First-principles data

| Compound | Space group | Theory | Lowest optical phonon at the zone centre (negative if imaginary) [cm⁻¹] |
|---|---|---|---|
| Fe3Al2Sn | P-3m1 | LDA | 162.2 |